compound; symmetry; theory; remark; E_f [eV/atom]
Ca₃SnSe₄; No. 47; r2SCAN; -; -1.82
TaMoS₂Se₂; No. 187; PET-OMat-S (machine-learned potential); doubtful: it includes the strain energy of another functional's geometry; -0.78